{"formula": "CsTiReN4", "sg": "R-3m", "xc": "r²SCAN+rVV10", "calculated density [g cm⁻³]": 4.88, "decomposition energy (negative if stable) [meV/atom]": 80, "crystal binding energy relative to isolated atoms [eV atom⁻¹]": 5.45}
{"formula": "HfZr2C3", "sg": "Immm", "xc": "r²SCAN", "calculated density [g cm⁻³]": 8.53, "decomposition energy (negative if stable) [meV/atom]": 4, "crystal binding energy relative to isolated atoms [eV atom⁻¹]": 7.79, "total density of states (TDOS) at EF [per eV per atom]": 0.13}
{"formula": "ordered Cs0.5Rb0.5BaHfTaO6", "sg": "No. 115", "xc": "r²SCAN", "calculated density [g cm⁻³]": 8.28, "decomposition energy (negative if stable) [meV/atom]": 27, "crystal binding energy relative to isolated atoms [eV atom⁻¹]": 6.65}
{"formula": "divanadium pentoxide", "sg": "No. 75", "xc": "r²SCAN", "calculated density [g cm⁻³]": 3.37, "decomposition energy (negative if stable) [meV/atom]": 17, "crystal binding energy relative to isolated atoms [eV atom⁻¹]": 5.82, "experiment": "V2O5 (Pmmn): density = 3.357 g/cm³, cohesive energy = 5.56 eV per atom"}
{"formula": "BeSi5As2", "sg": "No. 115", "xc": "r²SCAN", "calculated density [g cm⁻³]": 3.18, "decomposition energy (negative if stable) [meV/atom]": 12, "crystal binding energy relative to isolated atoms [eV atom⁻¹]": 4.24}
{"formula": "Co2FeMnSi6", "sg": "No. 71", "xc": "r²SCAN", "calculated density [g cm⁻³]": 5.63, "decomposition energy (negative if stable) [meV/atom]": 70, "crystal binding energy relative to isolated atoms [eV atom⁻¹]": 4.84, "total density of states (TDOS) at EF [per eV per atom]": 0.32}
{"formula": "Lu2Co3O7", "sg": "Pnnm", "xc": "r²SCAN", "calculated density [g cm⁻³]": 7.64, "decomposition energy (negative if stable) [meV/atom]": 143, "crystal binding energy relative to isolated atoms [eV atom⁻¹]": 5.82}
{"formula": "La2AlB10", "sg": "I-4m2", "xc": "r²SCAN", "calculated density [g cm⁻³]": 4.50, "decomposition energy (negative if stable) [meV/atom]": 54, "crystal binding energy relative to isolated atoms [eV atom⁻¹]": 6.20, "total density of states (TDOS) at EF [per eV per atom]": 0.18}
{"formula": "SnIn2HgP4", "sg": "No. 111", "xc": "GGA-PBEsol", "calculated density [g cm⁻³]": 5.54, "decomposition energy (negative if stable) [meV/atom]": 41, "total density of states (TDOS) at EF [per eV per atom]": 0.00}
{"formula": "RbZn2VMoO8", "sg": "P21/c", "xc": "r²SCAN", "calculated density [g cm⁻³]": 3.44, "decomposition energy (negative if stable) [meV/atom]": 17, "crystal binding energy relative to isolated atoms [eV atom⁻¹]": 4.97}
{"formula": "RbCuO4H4", "sg": "No. 12", "xc": "r²SCAN+rVV10", "calculated density [g cm⁻³]": 3.35, "decomposition energy (negative if stable) [meV/atom]": 9, "crystal binding energy relative to isolated atoms [eV atom⁻¹]": 3.69}
{"formula": "Dy3O4I", "sg": "No. 123", "xc": "r²SCAN", "calculated density [g cm⁻³]": 7.89, "decomposition energy (negative if stable) [meV/atom]": 119}
{"formula": "Ru3Zr4FeTe4", "sg": "No. 215", "xc": "r²SCAN+rVV10", "calculated density [g cm⁻³]": 8.52, "decomposition energy (negative if stable) [meV/atom]": 73, "crystal binding energy relative to isolated atoms [eV atom⁻¹]": 5.64}
{"formula": "AuSi7(P2O7)8", "sg": "P-1", "xc": "r²SCAN", "calculated density [g cm⁻³]": 3.17, "decomposition energy (negative if stable) [meV/atom]": 27, "crystal binding energy relative to isolated atoms [eV atom⁻¹]": 5.46}
{"formula": "CdBaSiTe4", "sg": "No. 23", "xc": "r²SCAN+rVV10", "calculated density [g cm⁻³]": 5.26, "decomposition energy (negative if stable) [meV/atom]": 12, "crystal binding energy relative to isolated atoms [eV atom⁻¹]": 3.44}
{"formula": "GaZnNi", "sg": "No. 129", "xc": "r²SCAN", "calculated density [g cm⁻³]": 8.39, "crystal binding energy relative to isolated atoms [eV atom⁻¹]": 3.18, "total density of states (TDOS) at EF [per eV per atom]": 0.326}
{"formula": "Ir2Ba7O14", "sg": "No. 1", "xc": "r²SCAN", "calculated density [g cm⁻³]": 6.04, "crystal binding energy relative to isolated atoms [eV atom⁻¹]": 5.08}
{"formula": "SnTe3", "sg": "No. 129", "xc": "r²SCAN", "calculated density [g cm⁻³]": 6.41, "decomposition energy (negative if stable) [meV/atom]": 63, "crystal binding energy relative to isolated atoms [eV atom⁻¹]": 2.59, "total density of states (TDOS) at EF [per eV per atom]": 0.46}
{"formula": "Ba4SiTe2", "sg": "No. 122", "xc": "r²SCAN", "calculated density [g cm⁻³]": 4.94, "decomposition energy (negative if stable) [meV/atom]": 21, "crystal binding energy relative to isolated atoms [eV atom⁻¹]": 3.86}
{"formula": "AlCu2Ca2", "sg": "No. 71", "xc": "r²SCAN", "calculated density [g cm⁻³]": 3.70, "decomposition energy (negative if stable) [meV/atom]": 0, "crystal binding energy relative to isolated atoms [eV atom⁻¹]": 3.34, "total density of states (TDOS) at EF [per eV per atom]": 0.41}
{"formula": "Nb3CoBa4O12", "sg": "No. 166", "xc": "r²SCAN", "calculated density [g cm⁻³]": 6.52, "decomposition energy (negative if stable) [meV/atom]": 35, "crystal binding energy relative to isolated atoms [eV atom⁻¹]": 6.31, "total density of states (TDOS) at EF [per eV per atom]": 0.14}
{"formula": "WLiO3", "sg": "No. 14", "xc": "r²SCAN+rVV10", "calculated density [g cm⁻³]": 7.65, "decomposition energy (negative if stable) [meV/atom]": 46, "crystal binding energy relative to isolated atoms [eV atom⁻¹]": 6.02}
{"formula": "CoAlO2", "sg": "R-3m", "xc": "r²SCAN", "calculated density [g cm⁻³]": 4.94, "crystal binding energy relative to isolated atoms [eV atom⁻¹]": 5.67, "total density of states (TDOS) at EF [per eV per atom]": 0.19}
{"formula": "Ba2O3", "sg": "No. 129", "xc": "r²SCAN", "calculated density [g cm⁻³]": 5.74, "crystal binding energy relative to isolated atoms [eV atom⁻¹]": 4.86}
{"formula": "Zn6PtRu", "sg": "No. 225", "xc": "r²SCAN", "calculated density [g cm⁻³]": 10.42, "decomposition energy (negative if stable) [meV/atom]": 42, "crystal binding energy relative to isolated atoms [eV atom⁻¹]": 2.87, "total density of states (TDOS) at EF [per eV per atom]": 0.33}
{"formula": "AlLaBr6", "sg": "No. 15", "xc": "r²SCAN", "calculated density [g cm⁻³]": 3.09, "decomposition energy (negative if stable) [meV/atom]": 54, "crystal binding energy relative to isolated atoms [eV atom⁻¹]": 3.68}
{"formula": "ZnBa2Se3", "sg": "No. 62", "xc": "r²SCAN+rVV10", "calculated density [g cm⁻³]": 5.40, "decomposition energy (negative if stable) [meV/atom]": -16, "crystal binding energy relative to isolated atoms [eV atom⁻¹]": 4.25}
{"formula": "TiGaO3F", "sg": "No. 83", "xc": "r²SCAN", "calculated density [g cm⁻³]": 3.98, "crystal binding energy relative to isolated atoms [eV atom⁻¹]": 5.57}
{"formula": "SnMgGeO4", "sg": "No. 62", "xc": "GGA-PBEsol", "calculated density [g cm⁻³]": 4.21, "decomposition energy (negative if stable) [meV/atom]": 79}
{"formula": "Pd2MgTe6", "sg": "No. 148", "xc": "r²SCAN+rVV10", "calculated density [g cm⁻³]": 7.15, "decomposition energy (negative if stable) [meV/atom]": 86, "crystal binding energy relative to isolated atoms [eV atom⁻¹]": 3.24, "total density of states (TDOS) at EF [per eV per atom]": 0.39}
{"formula": "Rh2InGa", "sg": "P4/mmm", "xc": "r²SCAN", "calculated density [g cm⁻³]": 10.81, "decomposition energy (negative if stable) [meV/atom]": 9, "crystal binding energy relative to isolated atoms [eV atom⁻¹]": 4.65, "total density of states (TDOS) at EF [per eV per atom]": 0.30}
{"formula": "Ti4Ge7MoF32", "sg": "No. 1", "xc": "r²SCAN+U+rVV10", "calculated density [g cm⁻³]": 3.69, "decomposition energy (negative if stable) [meV/atom]": 42}